| crystal | method | result |
|---|---|---|
| crystal of SnO grown at anion share 1 and a temperature of 550 °C, with sodium doping of 10^19.55 per cm³ | VASP (PBEsol with hybrid band edges) | log10 of the free hole concentration p in cm⁻³ 19.41; log10 of the compensating charge density in e/cm³ 15.42 |
| GaAs:Be (32% AlAs, [Be] = 10^17.4 cm⁻³, growth temperature 700 °C, anion share 0.5) | Our DFT code (r2SCAN) | log10 of the free hole concentration p in cm⁻³ 17.35; supersaturation in energy terms -1.00 eV |
| GaAs, doped with 10^19.08 cm⁻³ Be, grown at 800 °C with anion share 0.37 and 10^−1 bar of hydrogen, annealed at 475 °C | HSE (33% exact exchange) defect energies in mass action | log10 of the free hole concentration p in cm⁻³ 19.08; log10 of the compensating charge density in e/cm³ 14.3 |
| GaSb with 40% AlSb, doped with 10^18.5 cm⁻³ Zn, grown at 520 °C with anion share 0.6 | VASP (PBEsol) | log10 of the free hole concentration p in cm⁻³ 18.51; acceptor binding energy 0.0184 eV; log10 of the compensating charge density in e/cm³ 13.01; supersaturation in energy terms -0.582 eV |
| 4H-SiC, doped with 10^20 cm⁻³ Al, grown at 1500 °C with anion share 1 | Our DFT code (r2SCAN) | log10 of the free hole concentration p in cm⁻³ 19.40; acceptor binding energy 0.160 eV; log10 of the compensating charge density in e/cm³ 14.92; supersaturation in energy terms 0.0524 eV |
| Be- and N-doped GaP (N_Be = 10^15.4 cm⁻³, N_N = 10^18 cm⁻³, T_growth = 600 °C, anion share = 0.7) | VASP (PBEsol) | log10 of the free hole concentration p in cm⁻³ 15.40; supersaturation in energy terms 0.637 eV |
| crystal of MoS₂ grown at anion share 0.7 and a temperature of 1100 °C, with niobium doping of 10^19.4 per cm³ | VASP (PBEsol) | log10 of the free hole concentration p in cm⁻³ 18.90; acceptor binding energy 0.0980 eV; common logarithm of the solubility per cubic centimeter 20.90; supersaturation in energy terms -0.927 eV |
| ZnSe, doped with 10^16.89 cm⁻³ Li, grown at 1000 °C with anion share 0.31 | VASP (PBEsol) | log10 of the free hole concentration p in cm⁻³ 16.75; acceptor binding energy 0.0820 eV; common logarithm of the solubility per cubic centimeter 20.82; supersaturation in energy terms -0.954 eV |